Computed values

r2SCAN predicts that trigonal BaCa₂CuSi₂O₈ in P3̄m1 has a cell volume per atom of 12.4 Å3/atom.
OFR2 predicts that tetragonal Sc₅Ag₄Al in P4/mmm (remark: doubtful: the average over energy may be far from the value at the Fermi level itself, and can even change the other way) has a density of electronic states g(E) within roughly 0.2 eV on either side of the Fermi level of 0.686 states/eV per atom.
GFN1-xTB (tight binding) gives cubic ordered Si₀.₅Sn₀.₅ in Fm3̄m a cell volume per atom of 19.6 Å3/atom.
PBEsol gives Cd3Mg5Se4Te4 in R3m an average electron effective mass of 0.14 m0.
PET-OMat-S (machine-learned potential) predicts that tetragonal Ru₂FeNiAl₄ in P4mm (remark: without LO-TO splitting) has a highest phonon wavenumber at q = 0 (without LO–TO splitting) of 344 cm^-1.
GW (G₀W₀@r²SCAN) predicts that orthorhombic ordered Cd₀.₇₅Hg₀.₂₅Te in Fmm2 ([110] axis strained uniaxially by -0.75%) has a calculated band gap E_g of 1.12 eV. In the lab, Cd0.75Hg0.25Te (alloy, F-43m) shows an optical gap of 1.03 eV (film, electrodeposited, annealed at 300 C, optical absorption).
LDA predicts that CS14 in R-3m has a calculated smallest direct gap of 2.595 eV.
LAK gives rhombohedral PbHg₂BeTe₄ in R3m an orientationally averaged effective hole mass (harmonic average) of 0.230 m0.
MACE-MPA-0 (machine-learned potential) predicts that Mn2Pd3Ni5 in P4/mmm has a cell volume per atom of 12.9 Å3/atom.
r2SCAN predicts that rhombohedral Sr₂TiBiSe₆ in R3̄ (remark: doubtful: the average over energy may be far from the value at the Fermi level itself, and can even change the other way) has a density of electronic states g(E) within roughly 0.2 eV on either side of the Fermi level of 0.624 states/eV per atom.
HSE06 predicts that rhombohedral ZrTiV₃Ni in R3m (lattice fixed to that of ZrTiV₃Ir) has a calculated band gap E_g of 0.00 eV.
r2SCAN predicts that GaAl7P2As6 in Pm (-2% biaxial strain in the (100) plane) has an orientationally averaged effective hole mass (harmonic average) of 0.285 m0, a strain energy per atom of 8.461 meV atom⁻¹ and an average in-plane stress (tensile positive) of -3.084 GPa.
r2SCAN gives Rb2ZrClBr5 in I4mm a median energy of optical transitions of 8.180 eV.
r2SCAN predicts that orthorhombic La₂CoO₄ in Cmce (magnetic ordering: ferromagnetic) has a net spin moment of 0.35 μ_B/atom.
PBEsol predicts that rhombohedral Bi₆TeO₁₂ in R3̄ (remark: without LO-TO splitting) has a highest phonon wavenumber at q = 0 (without LO–TO splitting) of 660 cm^-1.
r2SCAN gives MgCd2ZnTe4 in Pmm2 a ΔE_f of -0.68 eV atom⁻¹.